{"formula": "a-HfO2 (6.7 OH/nm²)", "case": "reaction O-H* + Hf(OtBu)4 → O-Hf(OtBu)3* + tBuOH (Hf(OtBu)4 = tetrakis(tert-butoxo)hafnium) at a full inhibitor layer of (dimethylamino)trimethylsilane (bound by SiMe3(NMe2) + H* → SiC3H9* + C2H7N; 2.5 per nm²), surface cell area 1.19 nm², p = 10 Pa", "xc": "transition-state theory on r2SCAN+rVV10", "remark": "not checked against measurements; a surface atom is drawn up, over an unknown barrier; an unconfirmed saddle; crowded by its periodic images; one patch of a glass that a learned potential made; the top may be a constrained point on the way into the layer; with estimated vibrations", "log₁₀ of the net reaction rate per surface site (s⁻¹) at 150 °C, side reactions ignored": -12.5, "log₁₀ of the net reaction rate per surface site (s⁻¹) at 250 °C, side reactions ignored": -11.4, "log₁₀ of the net reaction rate per surface site (s⁻¹) at 350 °C, side reactions ignored": -10.6}